{"compound": "Ag on Pd(100) at +2% strain, at 260 K and 0.05 ML/s", "method": "VASP (PBE)", "E_diff (terrace) [eV]": 0.507, "step-edge descent barrier [eV]": 0.491, "log₁₀ of the island density N in cm⁻²": 12.96, "seed-layer fraction not covered at 1 monolayers [%]": 18.8, "atoms incorporated in the seed via site exchange [%]": 0.0}
{"compound": "Cu on Rh(100), at 400 K and 0.03 ML/s", "method": "VASP (PBE)", "E_diff (terrace) [eV]": 0.561, "log₁₀ of the island density N in cm⁻²": 11.96, "seed-layer fraction not covered at 1 monolayers [%]": 8.87, "atoms incorporated in the seed via site exchange [%]": 0.0}
{"compound": "aluminum homoepitaxy on the (100) surface at a growth temperature of 280 K and a growth rate of 0.5 ML/s", "method": "DFT-PBE", "E_diff (terrace) [eV]": 0.429, "step-edge descent barrier [eV]": 0.416}
{"compound": "rhodium homoepitaxy on the (100) surface at a growth temperature of 440 K and a growth rate of 0.05 ML/s", "method": "VASP (PBE)", "E_diff (terrace) [eV]": 0.800, "step-edge descent barrier [eV]": 1.03, "log₁₀ of the island density N in cm⁻²": 12.93, "seed-layer fraction not covered at 1 monolayers [%]": 30.0, "atoms incorporated in the seed via site exchange [%]": 0.0}
{"compound": "Pd on Pd(100), at 710 K and 100 ML/s", "method": "DFT-PBE", "E_diff (terrace) [eV]": 0.730}
{"compound": "Ag grown at 270 K and 0.5 ML/s on Ag(100) under a strain of +2%", "method": "VASP (PBE)", "E_diff (terrace) [eV]": 0.470, "step-edge descent barrier [eV]": 0.600, "log₁₀ of the island density N in cm⁻²": 12.78, "seed-layer fraction not covered at 1 monolayers [%]": 30.0, "atoms incorporated in the seed via site exchange [%]": 0.0}
{"compound": "Pd deposited on Rh(100) at 390 K and 0.3 ML/s", "method": "DFT-PBE", "E_diff (terrace) [eV]": 0.725, "step-edge descent barrier [eV]": 0.814}
{"compound": "Pd(100) strained by +2% and exposed to Au at a flux of 0.01 ML/s at 350 K", "method": "VASP (PBE)", "E_diff (terrace) [eV]": 0.644, "log₁₀ of the island density N in cm⁻²": 12.39, "seed-layer fraction not covered at 1 monolayers [%]": 1.56, "atoms incorporated in the seed via site exchange [%]": 2.00}
{"compound": "Cu grown at 345 K and 0.1 ML/s on Cu(100) under a strain of +2%", "method": "VASP (PBE)", "E_diff (terrace) [eV]": 0.575, "step-edge descent barrier [eV]": 0.671, "log₁₀ of the island density N in cm⁻²": 12.66, "seed-layer fraction not covered at 1 monolayers [%]": 25.9, "atoms incorporated in the seed via site exchange [%]": 0.0}
{"compound": "Pd(100) strained by −2% and exposed to Cu at a flux of 0.2 ML/s at 340 K", "method": "DFT-PBE", "E_diff (terrace) [eV]": 0.634, "step-edge descent barrier [eV]": 0.487}